First-principles data

With r2SCAN ΔSCF on r2SCAN+rVV10 geometries, we obtain for a surface Hf atom (bonded to 3 O and 4 F, and to Cl of the adsorbate; 2.1 Å below the adsorbate-free surface's top heavy atom) beside intact adsorbed AlMe2Cl on fluorinated monoclinic HfO2(-111) with a surface F density of 18.3 × 10¹⁴ cm⁻² (areal coverage of 0.76 per square nanometer) (remark: its lab check passed, but had no case like this; the surface is metastable, as it has a lower form; a bond of the surface opens; less sure for a transition metal in a compound) an initial-state part of the Hf 4f7/2 shift (relative to the substrate's own line) of 0.86 eV.